DFT results

Within DFT-r2SCAN, trigonal Ga3Al2BAs6 (space group P3m1) is found to have a hole effective mass mh* harmonically averaged over directions of 0.141 m0.
HfNb2TaC4 (space group P2/m) was studied in DFT (LDA), where its enthalpy of formation equals -0.77 eV atom⁻¹.
tetragonal Li3NbO4 (space group I4/mmm) (at 1.5 GPa) was studied in DFT-r2SCAN, where its relative change in volume ΔV/V0 equals -1.391 %.
Within SevenNet-l3i5 (machine-learned potential), InSbO4 (space group C2/m) is found to have an enthalpy of formation of -1.39 eV atom⁻¹.